Calculated properties

trigonal Mg5CaAs4 [P-3m1] was studied in DFT-PBEsol, where its calculated direct band gap equals 1.166 eV.
Within r2SCAN+SOC, orthorhombic BiSc5 [Cmmm] (remark: doubtful: it includes the strain energy of another functional's geometry) is found to have a heat of formation of -0.2 eV atom⁻¹.
Within B1WC, As(In) (q = 0) (site 2 of 2) in trigonal Al2In2PAs3 [P3m1] (32-atom cell) is found to have a calculated largest gap near E_F of 0.883 eV and a calculated energy of the lowest unoccupied state relative to the highest occupied state of 0.883 eV.
Cu(Si) in ε-FeSi (1 in 16) was studied in optB88-vdW (remark: doubtful: the moment doesn't fit the electron count, so bands are partly filled on this k-mesh), where its total spin magnetic moment of the cell equals 3.831 Bohr magnetons and its maximum spin magnetic moment on a single atom equals 0.855 Bohr magnetons.
tetragonal PtFeSc2 [P4/mmm] was studied in PBEsol+SOC, where its calculated E_g equals 0.0 eV.
Within DFT-HSE06, Va(O) (q = 0) (site 1 of 2) in rhombohedral Zr4O [R-3] (30-atom cell) is found to have a DOS within ~0.4 eV of E_F of 0.422 states/eV per atom.
Within optB88-vdW, Te(S) (site 7 of 8) in trigonal Sn2NbHfS8 [P3m1] (1 in 24) (remark: doubtful: it includes the strain energy of another functional's geometry) is found to have a ΔE_sub of 1.1 eV.
Within optB86b-vdW, Va(Ru) (q = 0) (next to 8 Al) in tetragonal Al2Ru3Ti [P4/mmm] (24-atom cell, from the pure elements) (remark: doubtful: it includes the strain energy of another functional's geometry) is found to have a formation energy of 1.5 eV.
Within PBEsol0, Va(H) (q = 0) in cubic FeMg2H6 [Fm-3m] (36-atom cell) is found to have a calculated largest gap near E_F of 2.652 eV, a calculated energy of the lowest unoccupied state relative to the highest occupied state of 2.652 eV, a total spin magnetic moment of the cell of 1 Bohr magnetons and a maximum spin magnetic moment on a single atom of 0.624 Bohr magnetons.
Within TM, Sr substituting for Hf in Hf2S [P63/mmc] (1 in 16) is found to have a DOS within ~0.4 eV of E_F of 0.381 states/eV per atom.
trigonal Ti3ZrSb2P2 [P3m1] was studied in MN15-L, where its DOS within ~0.4 eV of E_F equals 0.379 states/eV per atom.
Within r2SCAN-L, Pb(Al) (site 9 of 9) in tetragonal Al9CuAgPt [P4mm] (1 in 36) (remark: doubtful: it includes the strain energy of another functional's geometry) is found to have a ΔE_sub of 1.6 eV.
TaV5Cr2 [I4/mmm] was studied in DFT-HSE06, where its heat of formation equals 0.2 eV atom⁻¹.
The (101) surface of BiTeS2O [P4/nmm] (11.3 Å film) was studied in r2SCAN-L, where its electron work function equals 4.7 eV.
cubic FeLaF6(001) surface [Fm-3m] (4.3 Å film) was studied in EV93, where its maximum spin magnetic moment on a single atom equals 4.169 Bohr magnetons.
Within DFT-PBEsol, orthorhombic Ni5Fe4(010) surface [Immm] (17.6 Å film) is found to have a ⟨d_NN⟩ of 2.404 Å and a shortest nearest-neighbor distance of 2.323 Å.